Computed values

## thermal ALD of Ir on Ir(111) from Ir(acac)(CO)2, then chd, doses: 10 Pa for 2 s then 100 Pa for 10 s, with 5 s purges, acac: acetylacetonate, chd: 1,3-cyclohexadiene
a mean-field microkinetic model on r²SCAN+rVV10//rev-vdW-DF2 (worse than guessing on published processes) results
remark: this model missed its lab check; the model has no sink for the precursor's carbon, so any that stays limits growth; no growth of Ir, with solid C favoured; that may be false, as this functional puts deposition too far uphill
net Ir growth per cycle (100 °C): 0.00 atoms/nm²
net Ir growth per cycle (300 °C): 0.00 atoms/nm²
net Ir growth per cycle (400 °C): 0.00 atoms/nm²

## IrSi deposition on the Si-terminated (011) face of IrSi (indexed with b < a < c) by thermal ALD with successive exposures to Ir(CH2CHCH2)(CO)3, SiH4 and H2, doses: 10 Pa for 2 s then 100 Pa for 10 s then 100 Pa for 10 s, with 5 s purges
a mean-field microkinetic model on RPBE//rev-vdW-DF2 (worse than guessing on published processes) results
remark: this model missed its lab check; growth from the precursor alone may be false; the model has no sink for the precursor's carbon, so any that stays limits growth; no growth of IrSi; that may be false, as this functional puts deposition too far uphill; not yet steady
net Ir growth per cycle (100 °C): 0.00 atoms/nm²
net Si growth per cycle (100 °C): 0.013 atoms/nm²